We ran r2SCAN meta-GGA on the 24 Zn atoms in InGaZnO₄ in the amorphous state (defect-free, quenched sample 3) (remark: not checked against measurements; a learned potential made the glass) and found that its mean initial-state ΔEB(Zn 1s) for the 14 sites with Zn–O coordination number 4 (zero at the mean of all Zn sites) is 0.03 eV and its mean initial-state ΔEB(Zn 1s) for the 9 sites with Zn–O coordination number 5 (zero at the mean of all Zn sites) is -0.07 eV.